compound & system & method & remark & gain in integrated IR intensity per cell, taken as that of one line of matching height [km/mol] \\
\hline
Si(100)-(2×1) with the dangling bond of each dimer atom saturated by H & gain peak (mostly the symmetric C-H stretch of CH3 bonded to C) in the infrared difference spectrum (after less before, reacting groups only, field normal to the surface, 20 cm-1 line width) of the step Si-H* + Si(nPr)Cl3 → Si-Si(nPr)Cl2* + HCl, 1.2 nm² cell & r²SCAN+rVV10 & not checked against measurements; this method's intensities are noisy on Si and Ge, and weak ones by twofold or more; the product may have lower forms & 9.7 \\
hydroxylated (101) face of α-cristobalite SiO$_2$ with 4.9 OH nm⁻² present as single silanols & gain peak (mostly the O-H stretch of weakly hydrogen-bonded OH bonded to Si; the lower in wavenumber of 2 such) in the infrared difference spectrum (after less before, reacting groups only, field normal to the surface, 20 cm-1 line width) of the step Hf-O-H* + ZrCl4 → Hf-O-ZrCl3* + HCl (earlier: HfCl4 binds at O-H and loses Cl as HCl, then H2O replaces the grafted group's Cl with OH, releasing HCl (three times)), 1.6 nm² cell & r²SCAN+rVV10 & not checked against measurements; the product may have lower forms & 170 \\